PBEsol predicts that Ga3Al2AsP3Sb (C2) has an atomic volume of 22 Å³/atom.